Relaxed structures from a DFT study of the reaction N-H* + N-Mg(C5H5)* → (N)2Mg* + CpH (later ligand exchange; following N-H* + MgCp2 → N-Mg(C5H5)* + CpH; the grafted Mg is bonded to one N and two NH2 of the surface) on β-Si3N4(0001) with 6.0 NH2 and 6.0 NH per nm²

They can include metastable forms, forms that only their symmetry keeps from distorting, and reference structures, such as a clean host or a free molecule. Many lattices were held, and may come from another functional. Learned potentials proposed many of the starting structures, and made any amorphous part.

A slab (5 C, 49 H, 1 Mg, 69 N and 45 Si atoms), relaxed in r2SCAN+rVV10 with the first 60 atoms held:
169
Lattice="13.1581 0 0 -6.5791 11.3953 0 0 0 25" pbc="T T F"
H 10.907 0.976 6
H 6.859 1.361 6
H 1.971 1.461 6
H 4.328 4.775 6
H 0.28 5.159 6
H 8.55 5.26 6
H -2.251 8.573 6
H 6.859 8.958 6
H 1.971 9.058 6
H 4.546 1.866 6.36
H -0.657 2.727 6.36
H 9.269 3.005 6.359
H -2.033 5.664 6.36
H 5.922 6.525 6.36
H 2.689 6.803 6.359
H 4.546 9.463 6.36
H -0.657 10.323 6.36
H -3.89 10.602 6.359
N 8.772 0 7.197
Si 10.487 0.212 7.197
Si 7.731 1.379 7.197
Si 1.52 2.207 7.197
N -0.203 2.392 7.197
N 4.609 2.426 7.197
N 8.752 2.779 7.197
N 2.193 3.798 7.197
Si 3.908 4.011 7.197
Si 1.152 5.177 7.197
Si 8.099 6.006 7.197
N -1.97 6.225 7.197
N 6.376 6.191 7.197
N 2.173 6.577 7.197
N -4.386 7.597 7.197
Si -2.672 7.809 7.197
Si 7.731 8.975 7.197
Si 1.52 9.804 7.197
N -0.203 9.989 7.197
N 4.609 10.023 7.197
N -4.406 10.375 7.197
N 4.386 0 8.649
N 10.985 1.02 8.649
N 1.97 1.372 8.649
N 6.783 1.406 8.649
Si 5.059 1.591 8.649
Si -1.152 2.42 8.649
Si 9.251 3.586 8.649
N -2.193 3.799 8.649
N 4.406 4.818 8.649
N 0.203 5.205 8.649
N 8.549 5.171 8.649
Si -1.52 5.389 8.649
Si 5.427 6.218 8.649
Si 2.672 7.384 8.649
N 4.386 7.597 8.649
N -2.173 8.617 8.649
N 1.97 8.969 8.649
N 6.782 9.003 8.649
Si 5.059 9.188 8.649
Si -1.152 10.017 8.649
Si -3.908 11.183 8.649
N 8.768 -0.001 10.128
Si 10.491 0.204 10.102
Si 7.738 1.391 10.102
Si 1.505 2.204 10.102
N -0.217 2.397 10.092
N 4.616 2.408 10.097
N 8.754 2.796 10.094
N 2.192 3.796 10.131
Si 3.913 3.996 10.099
Si 1.158 5.185 10.101
Si 8.089 6.008 10.102
N -1.96 6.216 10.093
N 6.36 6.191 10.1
N 2.188 6.585 10.093
N -4.383 7.598 10.13
Si -2.663 7.801 10.103
Si 7.735 8.984 10.097
Si 1.507 9.806 10.094
N -0.219 9.983 10.099
N 4.611 10.011 10.087
N -4.398 10.387 10.096
N 10.959 1.04 11.537
Si -1.17 2.414 11.549
N 1.963 8.965 11.54
N 6.784 8.994 11.539
N 1.955 1.371 11.556
N 6.795 1.416 11.557
Si 5.076 1.578 11.557
Si 9.249 3.601 11.555
N -2.193 3.809 11.646
N 4.402 4.803 11.552
N 0.211 5.225 11.552
N 8.541 5.179 11.553
Si -1.51 5.393 11.556
Si 5.416 6.206 11.56
Si 2.674 7.391 11.551
N -2.168 8.599 11.563
Si 5.059 9.231 11.583
Si -1.149 9.995 11.571
Si -3.913 11.19 11.562
N 4.39 7.601 11.701
N -2.189 11.383 11.667
N -0.16 2.415 12.929
N 4.562 2.446 12.936
N 8.748 2.741 12.944
N 6.432 6.175 12.937
N -2.02 6.257 12.942
N 2.173 6.515 12.939
N 4.574 10.07 12.937
N -4.43 10.315 12.946
Si 10.513 0.208 13.006
Si 7.731 1.371 13.018
Si 1.532 2.205 13.016
Si 3.89 4.011 13.005
Si 1.131 5.153 13.015
Si 8.128 5.991 13.024
Si -2.692 7.825 13.024
Si 7.706 8.943 12.989
Si 1.587 9.829 12.984
N -0.122 9.995 12.953
N 8.787 0.017 13.177
N 2.186 3.797 13.172
N 8.757 7.592 13.181
H 4.135 1.816 13.617
H 9.525 2.66 13.605
H -0.509 3.077 13.623
H -2.432 5.62 13.625
H 2.958 6.389 13.582
H -3.663 10.241 13.618
H -0.446 10.702 13.618
H 6.015 6.624 13.744
N 10.91 1.146 14.415
N 6.722 1.28 14.42
N 2.109 1.386 14.422
N 4.325 4.911 14.417
N 0.138 5.089 14.423
N 8.683 5.182 14.441
H 1.785 7.99 14.405
N -2.27 8.743 14.422
N 2.176 8.933 14.398
N 6.663 8.983 14.416
H 6.038 2.014 14.545
Mg 4.446 8.847 14.509
H 1.84 0.422 14.558
H 11.887 1.345 14.585
H 8.404 4.219 14.573
H 5.308 5.003 14.633
H -0.539 5.825 14.565
H -1.296 8.974 14.561
H 6.556 9.958 14.698
H 3.81 4.655 15.249
H 7.064 8.502 15.222
H 1.876 9.406 15.248
H 10.45 0.843 15.264
H 7.223 1.096 15.28
H 2.062 1.914 15.282
H 0.614 4.844 15.281
H 8.61 5.718 15.296
H -2.716 8.453 15.282
H 3.396 7.042 16.164
C 4.28 7.595 16.467
H 5.829 6.001 16.627
C 5.537 7.033 16.784
C 4.315 8.972 16.877
H 3.463 9.642 16.937
C 6.332 8.029 17.375
C 5.587 9.22 17.426
H 7.351 7.903 17.725
H 5.925 10.169 17.826

A slab (5 C, 49 H, 1 Mg, 69 N and 45 Si atoms), relaxed in r2SCAN+rVV10 with the first 60 atoms held:
169
Lattice="13.1581 0 0 -6.5791 11.3953 0 0 0 25" pbc="T T F"
H 10.907 0.976 6
H 6.859 1.361 6
H 1.971 1.461 6
H 4.328 4.775 6
H 0.28 5.159 6
H 8.55 5.26 6
H -2.251 8.573 6
H 6.859 8.958 6
H 1.971 9.058 6
H 4.546 1.866 6.36
H -0.657 2.727 6.36
H 9.269 3.005 6.359
H -2.033 5.664 6.36
H 5.922 6.525 6.36
H 2.689 6.803 6.359
H 4.546 9.463 6.36
H -0.657 10.323 6.36
H -3.89 10.602 6.359
N 8.772 0 7.197
Si 10.487 0.212 7.197
Si 7.731 1.379 7.197
Si 1.52 2.207 7.197
N -0.203 2.392 7.197
N 4.609 2.426 7.197
N 8.752 2.779 7.197
N 2.193 3.798 7.197
Si 3.908 4.011 7.197
Si 1.152 5.177 7.197
Si 8.099 6.006 7.197
N -1.97 6.225 7.197
N 6.376 6.191 7.197
N 2.173 6.577 7.197
N -4.386 7.597 7.197
Si -2.672 7.809 7.197
Si 7.731 8.975 7.197
Si 1.52 9.804 7.197
N -0.203 9.989 7.197
N 4.609 10.023 7.197
N -4.406 10.375 7.197
N 4.386 0 8.649
N 10.985 1.02 8.649
N 1.97 1.372 8.649
N 6.783 1.406 8.649
Si 5.059 1.591 8.649
Si -1.152 2.42 8.649
Si 9.251 3.586 8.649
N -2.193 3.799 8.649
N 4.406 4.818 8.649
N 0.203 5.205 8.649
N 8.549 5.171 8.649
Si -1.52 5.389 8.649
Si 5.427 6.218 8.649
Si 2.672 7.384 8.649
N 4.386 7.597 8.649
N -2.173 8.617 8.649
N 1.97 8.969 8.649
N 6.782 9.003 8.649
Si 5.059 9.188 8.649
Si -1.152 10.017 8.649
Si -3.908 11.183 8.649
N 8.773 0.002 10.126
Si 10.493 0.199 10.101
Si 7.739 1.388 10.094
Si 1.504 2.21 10.099
N -0.222 2.394 10.097
N 4.608 2.409 10.093
N 8.757 2.794 10.097
N 2.19 3.8 10.131
Si 3.91 4 10.1
Si 1.157 5.191 10.102
Si 8.087 6.004 10.102
N -1.963 6.212 10.097
N 6.363 6.186 10.093
N 2.184 6.586 10.092
N 8.772 7.594 10.132
Si -2.666 7.801 10.097
Si 7.737 8.984 10.101
Si 1.509 9.803 10.103
N -0.217 9.993 10.092
N 4.624 10.013 10.093
N -4.397 10.388 10.098
N 6.784 1.415 11.538
N -2.184 8.619 11.541
N 1.993 8.979 11.54
N 10.987 1.003 11.556
N 1.958 1.381 11.551
Si 5.066 1.586 11.551
Si -1.169 2.408 11.559
Si 9.236 3.595 11.567
N 4.415 4.802 11.552
N 0.211 5.217 11.557
N 8.534 5.176 11.562
Si -1.508 5.389 11.561
Si 5.422 6.206 11.554
Si 2.673 7.402 11.55
N 4.393 7.591 11.646
N 6.791 9.005 11.552
Si 5.07 9.182 11.556
Si -1.116 9.996 11.591
Si -3.912 11.199 11.556
N 10.957 3.8 11.666
N -2.191 11.39 11.703
N -0.16 2.414 12.939
N 4.551 2.459 12.933
N 8.725 2.709 12.948
N 6.427 6.216 12.938
N -2.013 6.273 12.945
N 2.174 6.523 12.93
N 4.575 10.045 12.944
N -4.449 10.329 12.93
Si 10.473 0.216 13.017
Si 7.721 1.319 12.985
Si 1.533 2.214 13.009
Si 3.896 4.039 13.015
Si 1.145 5.164 13.018
Si 8.12 6.009 13.023
Si -2.694 7.841 12.982
Si 7.7 8.955 13.022
Si 1.498 9.783 13.01
N -0.157 9.982 12.956
N 2.194 3.8 13.179
N -4.387 7.608 13.19
N 2.193 11.375 13.168
H 4.079 1.844 13.598
H 9.497 2.635 13.615
H -0.494 3.096 13.622
H -2.46 5.643 13.616
H 2.923 6.493 13.624
H 6.076 6.886 13.623
H 4.113 9.415 13.605
H -3.815 10.442 13.712
N 10.894 1.133 14.42
N 6.654 1.269 14.382
N 2.094 1.369 14.415
H 6.037 2.077 14.421
N 4.341 4.931 14.425
N 0.144 5.079 14.422
N 8.699 5.183 14.423
N -2.156 8.737 14.419
N 6.719 8.883 14.434
N 2.121 8.975 14.419
Mg -1.075 10.826 14.523
H 1.64 0.492 14.631
H 11.871 1.351 14.565
H 8.413 4.221 14.551
H 5.324 5.128 14.558
H -0.554 5.796 14.555
H 1.814 8.026 14.583
H -1.205 8.431 14.629
H 6.015 9.593 14.577
H 2.157 1.944 15.246
H -2.734 8.48 15.217
H 10.454 0.817 15.275
H 7.155 1.225 15.271
H 3.915 4.603 15.282
H 0.624 4.855 15.283
H 8.64 5.707 15.286
H 7.176 8.61 15.293
H 2.055 9.527 15.267
H -3.115 10.769 16.306
C -2.138 11.169 16.559
H 4.028 1.944 16.83
H -0.885 9.317 16.847
C -0.957 10.4 16.842
C 4.715 1.111 16.922
C 6.023 1.178 17.423
C 0.007 11.285 17.369
H 1.001 11.007 17.699
H 6.525 2.076 17.765

A slab (5 C, 49 H, 1 Mg, 69 N and 45 Si atoms), relaxed in r2SCAN+rVV10 with the first 60 atoms held:
169
Lattice="13.1581 0 0 -6.5791 11.3953 0 0 0 25" pbc="T T F"
H 10.907 0.976 6
H 6.859 1.361 6
H 1.971 1.461 6
H 4.328 4.775 6
H 0.28 5.159 6
H 8.55 5.26 6
H -2.251 8.573 6
H 6.859 8.958 6
H 1.971 9.058 6
H 4.546 1.866 6.36
H -0.657 2.727 6.36
H 9.268 3.005 6.359
H -2.033 5.664 6.36
H 5.922 6.525 6.36
H 2.69 6.803 6.359
H 4.546 9.463 6.36
H -0.657 10.323 6.36
H -3.89 10.602 6.359
N 8.772 0 7.197
Si 10.487 0.212 7.197
Si 7.731 1.378 7.197
Si 1.52 2.207 7.197
N -0.203 2.392 7.197
N 4.609 2.426 7.197
N 8.752 2.779 7.197
N 2.193 3.798 7.197
Si 3.908 4.011 7.197
Si 1.152 5.177 7.197
Si 8.099 6.006 7.197
N -1.97 6.225 7.197
N 6.376 6.19 7.197
N 2.173 6.577 7.197
N -4.386 7.597 7.197
Si -2.672 7.809 7.197
Si 7.731 8.975 7.197
Si 1.52 9.804 7.197
N -0.203 9.989 7.197
N 4.609 10.023 7.197
N -4.406 10.375 7.197
N 4.386 0 8.649
N 10.985 1.02 8.649
N 1.97 1.372 8.649
N 6.782 1.406 8.649
Si 5.059 1.591 8.649
Si -1.152 2.42 8.649
Si 9.251 3.586 8.649
N -2.193 3.798 8.649
N 4.406 4.818 8.649
N 0.203 5.205 8.649
N 8.549 5.171 8.649
Si -1.52 5.39 8.649
Si 5.427 6.218 8.649
Si 2.672 7.384 8.649
N 4.386 7.597 8.649
N -2.173 8.617 8.649
N 1.97 8.969 8.649
N 6.782 9.003 8.649
Si 5.059 9.188 8.649
Si -1.152 10.017 8.649
Si -3.908 11.183 8.649
N 8.768 -0.001 10.129
Si 10.491 0.205 10.102
Si 7.738 1.391 10.102
Si 1.505 2.204 10.102
N -0.217 2.397 10.092
N 4.615 2.408 10.097
N 8.754 2.796 10.094
N 2.192 3.795 10.132
Si 3.912 3.996 10.1
Si 1.158 5.185 10.101
Si 8.089 6.008 10.102
N -1.96 6.217 10.093
N 6.36 6.192 10.1
N 2.188 6.585 10.093
N -4.384 7.598 10.13
Si -2.664 7.801 10.103
Si 7.735 8.984 10.097
Si 1.507 9.806 10.094
N -0.22 9.984 10.099
N 4.611 10.011 10.088
N -4.397 10.387 10.097
N 10.959 1.041 11.537
Si -1.17 2.414 11.549
N 1.963 8.965 11.54
N 6.784 8.994 11.538
N 1.956 1.371 11.556
N 6.795 1.416 11.557
Si 5.076 1.578 11.558
Si 9.249 3.601 11.555
N -2.192 3.809 11.647
N 4.402 4.804 11.553
N 0.211 5.224 11.553
N 8.542 5.179 11.553
Si -1.509 5.393 11.556
Si 5.415 6.207 11.559
Si 2.674 7.392 11.551
N -2.169 8.599 11.564
Si 5.059 9.231 11.583
Si -1.15 9.996 11.571
Si -3.914 11.19 11.563
N 4.39 7.602 11.701
N -2.189 11.383 11.668
N -0.16 2.416 12.929
N 4.563 2.447 12.936
N 8.748 2.741 12.944
N 6.432 6.175 12.936
N -2.019 6.257 12.942
N 2.174 6.515 12.939
N 4.574 10.072 12.936
N -4.431 10.315 12.947
Si 10.512 0.209 13.005
Si 7.73 1.371 13.018
Si 1.532 2.205 13.016
Si 3.891 4.012 13.006
Si 1.132 5.153 13.015
Si 8.128 5.991 13.024
Si -2.692 7.825 13.024
Si 7.706 8.942 12.987
Si 1.587 9.829 12.984
N -0.123 9.995 12.953
N 8.787 0.017 13.178
N 2.187 3.798 13.174
N 8.757 7.591 13.181
H 4.134 1.817 13.616
H 9.525 2.661 13.605
H -0.51 3.076 13.623
H -2.431 5.62 13.626
H 2.957 6.391 13.583
H -3.663 10.24 13.618
H -0.446 10.703 13.618
H 6.013 6.623 13.743
N 10.91 1.147 14.415
N 6.722 1.283 14.421
N 2.11 1.386 14.421
N 4.328 4.912 14.419
N 0.139 5.091 14.423
N 8.681 5.182 14.442
H 1.785 7.989 14.402
N -2.271 8.742 14.423
N 2.175 8.932 14.396
N 6.661 8.981 14.414
H 6.038 2.017 14.545
Mg 4.445 8.856 14.512
H 1.842 0.423 14.56
H 11.887 1.342 14.586
H 8.403 4.219 14.575
H 5.311 4.998 14.636
H -0.536 5.828 14.567
H -1.297 8.973 14.563
H 6.558 9.954 14.7
H 3.81 4.654 15.25
H 7.063 8.497 15.219
H 1.876 9.404 15.247
H 10.45 0.841 15.264
H 7.223 1.101 15.281
H 2.07 1.916 15.281
H 0.616 4.844 15.281
H 8.611 5.718 15.297
H -2.718 8.452 15.282
H 3.376 7.079 16.203
C 4.264 7.633 16.49
H 5.805 6.034 16.666
C 5.52 7.07 16.81
C 4.308 9.016 16.874
H 3.459 9.691 16.929
C 6.324 8.072 17.379
C 5.584 9.268 17.414
H 7.343 7.946 17.726
H 5.927 10.22 17.802

A slab (5 C, 49 H, 1 Mg, 69 N and 45 Si atoms), relaxed in r2SCAN+rVV10 with the first 60 atoms held:
169
Lattice="13.1581 0 0 -6.5791 11.3953 0 0 0 25" pbc="T T F"
H 10.907 0.976 6
H 6.859 1.361 6
H 1.971 1.461 6
H 4.328 4.775 6
H 0.28 5.159 6
H 8.55 5.26 6
H -2.251 8.573 6
H 6.859 8.958 6
H 1.971 9.058 6
H 4.546 1.866 6.36
H -0.657 2.727 6.36
H 9.268 3.005 6.359
H -2.033 5.664 6.36
H 5.922 6.525 6.36
H 2.69 6.803 6.359
H 4.546 9.463 6.36
H -0.657 10.323 6.36
H -3.89 10.602 6.359
N 8.772 0 7.197
Si 10.487 0.212 7.197
Si 7.731 1.378 7.197
Si 1.52 2.207 7.197
N -0.203 2.392 7.197
N 4.609 2.426 7.197
N 8.752 2.779 7.197
N 2.193 3.798 7.197
Si 3.908 4.011 7.197
Si 1.152 5.177 7.197
Si 8.099 6.006 7.197
N -1.97 6.225 7.197
N 6.376 6.19 7.197
N 2.173 6.577 7.197
N -4.386 7.597 7.197
Si -2.672 7.809 7.197
Si 7.731 8.975 7.197
Si 1.52 9.804 7.197
N -0.203 9.989 7.197
N 4.609 10.023 7.197
N -4.406 10.375 7.197
N 4.386 0 8.649
N 10.985 1.02 8.649
N 1.97 1.372 8.649
N 6.782 1.406 8.649
Si 5.059 1.591 8.649
Si -1.152 2.42 8.649
Si 9.251 3.586 8.649
N -2.193 3.798 8.649
N 4.406 4.818 8.649
N 0.203 5.205 8.649
N 8.549 5.171 8.649
Si -1.52 5.39 8.649
Si 5.427 6.218 8.649
Si 2.672 7.384 8.649
N 4.386 7.597 8.649
N -2.173 8.617 8.649
N 1.97 8.969 8.649
N 6.782 9.003 8.649
Si 5.059 9.188 8.649
Si -1.152 10.017 8.649
Si -3.908 11.183 8.649
N 8.768 -0.001 10.129
Si 10.491 0.204 10.103
Si 7.738 1.391 10.102
Si 1.505 2.204 10.103
N -0.216 2.397 10.093
N 4.616 2.408 10.098
N 8.754 2.796 10.094
N 2.192 3.795 10.135
Si 3.912 3.996 10.1
Si 1.158 5.185 10.101
Si 8.089 6.008 10.102
N -1.96 6.216 10.094
N 6.36 6.191 10.1
N 2.189 6.584 10.093
N -4.383 7.598 10.13
Si -2.663 7.801 10.103
Si 7.735 8.985 10.097
Si 1.507 9.806 10.095
N -0.22 9.985 10.1
N 4.611 10.011 10.087
N -4.397 10.387 10.097
N 10.96 1.04 11.537
Si -1.17 2.413 11.549
N 1.963 8.964 11.54
N 6.784 8.994 11.538
N 1.956 1.371 11.558
N 6.795 1.416 11.558
Si 5.077 1.579 11.559
Si 9.249 3.6 11.555
N -2.192 3.808 11.646
N 4.402 4.804 11.553
N 0.211 5.224 11.554
N 8.543 5.178 11.553
Si -1.509 5.392 11.556
Si 5.416 6.206 11.56
Si 2.675 7.391 11.551
N -2.168 8.6 11.563
Si 5.06 9.231 11.583
Si -1.149 9.996 11.572
Si -3.913 11.19 11.564
N 4.391 7.601 11.701
N -2.189 11.383 11.672
N -0.159 2.418 12.928
N 4.565 2.448 12.939
N 8.749 2.74 12.944
N 6.433 6.175 12.936
N -2.019 6.256 12.943
N 2.175 6.514 12.938
N 4.575 10.07 12.937
N -4.431 10.314 12.947
Si 10.514 0.208 13.007
Si 7.732 1.37 13.018
Si 1.533 2.205 13.017
Si 3.892 4.013 13.008
Si 1.133 5.153 13.015
Si 8.129 5.99 13.024
Si -2.691 7.824 13.023
Si 7.707 8.941 12.988
Si 1.588 9.828 12.984
N -0.122 9.994 12.954
N 8.788 0.015 13.178
N 2.188 3.797 13.178
N 8.758 7.59 13.179
H 4.139 1.817 13.62
H 9.526 2.66 13.606
H -0.507 3.08 13.623
H -2.437 5.619 13.623
H 2.961 6.389 13.58
H -3.664 10.24 13.62
H -0.445 10.704 13.617
H 6.014 6.623 13.743
N 10.911 1.149 14.414
N 6.728 1.278 14.423
N 2.107 1.384 14.424
N 4.327 4.92 14.416
N 0.138 5.095 14.423
N 8.684 5.183 14.441
H 1.786 7.986 14.399
N -2.269 8.741 14.422
N 2.177 8.928 14.396
N 6.663 8.977 14.414
Mg 4.447 8.846 14.508
H 1.836 0.42 14.558
H 11.888 1.352 14.58
H 6.046 2.012 14.557
H 8.409 4.22 14.577
H 5.309 5.008 14.635
H -0.542 5.831 14.552
H -1.294 8.972 14.556
H 6.559 9.95 14.702
H 3.807 4.669 15.248
H 7.063 8.491 15.218
H 1.874 9.399 15.247
H 10.458 0.843 15.266
H 7.227 1.081 15.28
H 2.058 1.911 15.286
H 0.618 4.869 15.284
H 8.607 5.721 15.295
H -2.709 8.443 15.283
H 3.402 7.056 16.184
C 4.288 7.609 16.477
H 5.829 6.011 16.651
C 5.544 7.046 16.798
C 4.328 8.989 16.874
H 3.479 9.664 16.928
C 6.342 8.045 17.379
C 5.601 9.239 17.421
H 7.36 7.919 17.733
H 5.941 10.189 17.817

A slab (5 C, 49 H, 1 Mg, 69 N and 45 Si atoms), relaxed in r2SCAN+rVV10 with the first 60 atoms held:
169
Lattice="13.1581 0 0 -6.5791 11.3953 0 0 0 25" pbc="T T F"
H 10.907 0.976 6
H 6.859 1.361 6
H 1.971 1.461 6
H 4.328 4.775 6
H 0.28 5.159 6
H 8.55 5.26 6
H -2.251 8.573 6
H 6.859 8.958 6
H 1.971 9.058 6
H 4.546 1.866 6.36
H -0.657 2.727 6.36
H 9.268 3.005 6.359
H -2.033 5.664 6.36
H 5.922 6.525 6.36
H 2.69 6.803 6.359
H 4.546 9.463 6.36
H -0.657 10.323 6.36
H -3.89 10.602 6.359
N 8.772 0 7.197
Si 10.487 0.212 7.197
Si 7.731 1.378 7.197
Si 1.52 2.207 7.197
N -0.203 2.392 7.197
N 4.609 2.426 7.197
N 8.752 2.779 7.197
N 2.193 3.798 7.197
Si 3.908 4.011 7.197
Si 1.152 5.177 7.197
Si 8.099 6.006 7.197
N -1.97 6.225 7.197
N 6.376 6.19 7.197
N 2.173 6.577 7.197
N -4.386 7.597 7.197
Si -2.672 7.809 7.197
Si 7.731 8.975 7.197
Si 1.52 9.804 7.197
N -0.203 9.989 7.197
N 4.609 10.023 7.197
N -4.406 10.375 7.197
N 4.386 0 8.649
N 10.985 1.02 8.649
N 1.97 1.372 8.649
N 6.782 1.406 8.649
Si 5.059 1.591 8.649
Si -1.152 2.42 8.649
Si 9.251 3.586 8.649
N -2.193 3.798 8.649
N 4.406 4.818 8.649
N 0.203 5.205 8.649
N 8.549 5.171 8.649
Si -1.52 5.39 8.649
Si 5.427 6.218 8.649
Si 2.672 7.384 8.649
N 4.386 7.597 8.649
N -2.173 8.617 8.649
N 1.97 8.969 8.649
N 6.782 9.003 8.649
Si 5.059 9.188 8.649
Si -1.152 10.017 8.649
Si -3.908 11.183 8.649
N 8.767 0.001 10.136
Si 10.491 0.203 10.094
Si 7.735 1.392 10.104
Si 1.507 2.203 10.106
N -0.217 2.405 10.097
N 4.607 2.403 10.098
N 8.752 2.8 10.099
N 2.189 3.797 10.137
Si 3.911 3.994 10.099
Si 1.155 5.188 10.103
Si 8.089 6.016 10.097
N -1.959 6.222 10.093
N 6.364 6.176 10.089
N 2.174 6.587 10.092
N -4.385 7.604 10.13
Si -2.667 7.808 10.105
Si 7.728 8.99 10.117
Si 1.507 9.802 10.102
N -0.22 9.988 10.104
N 4.608 10.016 10.062
N -4.399 10.391 10.102
N 10.946 1.073 11.527
Si -1.172 2.436 11.548
Si 9.248 3.623 11.547
Si 5.417 6.198 11.544
Si 2.679 7.393 11.547
Si 5.052 9.184 11.531
N 1.948 1.371 11.566
N 6.786 1.43 11.558
Si 5.062 1.576 11.562
N 4.41 4.788 11.557
N 0.213 5.233 11.564
N 8.537 5.194 11.555
Si -1.509 5.415 11.562
N 4.387 7.573 11.607
N -2.169 8.605 11.566
N 1.96 8.963 11.552
N 6.775 9.001 11.556
Si -1.14 9.994 11.584
Si -3.924 11.178 11.58
N -2.194 3.829 11.655
N -2.191 11.378 11.686
N 4.472 10.044 12.797
Si 10.483 0.18 12.933
N 4.544 2.439 12.948
N 8.73 2.766 12.936
N 6.405 6.203 12.942
N -2.036 6.276 12.944
Si 7.714 1.395 13.017
Si 1.516 2.206 13.022
N -0.187 2.415 12.953
Si 3.884 4.013 13.009
Si 1.143 5.173 13.021
Si 8.104 6.028 13.01
N 2.192 6.531 12.955
Si -2.725 7.846 13.021
Si 1.626 9.836 13.006
N -0.096 9.988 12.969
N -4.457 10.318 12.961
Si 7.619 8.973 13.085
N 8.773 0.058 13.174
N 2.178 3.799 13.186
N 8.737 7.617 13.191
H 4.102 1.804 13.614
H -0.503 3.116 13.626
H -2.441 5.631 13.623
H 2.988 6.403 13.585
H 6.106 6.956 13.573
H -3.701 10.262 13.645
H -0.437 10.683 13.636
H 9.377 2.908 13.703
N 6.725 1.327 14.432
N 2.067 1.375 14.436
N 4.343 4.923 14.42
N 0.13 5.11 14.426
N 8.644 5.186 14.441
N -2.267 8.753 14.422
H 1.763 0.414 14.541
H 12.046 0.977 14.503
H 5.334 5.136 14.465
H -0.532 5.87 14.532
H 2.081 8.05 14.458
N 6.578 8.898 14.454
N 2.281 9.052 14.478
N 11.103 0.588 14.559
H 6.017 2.038 14.554
H 8.176 4.31 14.636
H -1.282 8.943 14.55
Mg 4.708 9.626 14.672
H 10.544 1.228 15.115
H 7.11 8.453 15.2
H 7.211 1.115 15.293
H 1.957 1.896 15.297
H 4.017 4.497 15.28
H 0.642 4.949 15.284
H 8.614 5.787 15.257
H -2.717 8.47 15.281
H 1.785 9.427 15.285
H 5.007 7.061 16.063
H 5.876 9.46 17.049
C 4.784 7.446 17.073
C 4.937 8.933 17.171
C 3.356 7.217 17.437
H 2.887 6.241 17.451
C 3.742 9.467 17.524
H 5.483 6.917 17.738
C 2.762 8.4 17.689
H 3.543 10.521 17.685
H 1.724 8.552 17.96
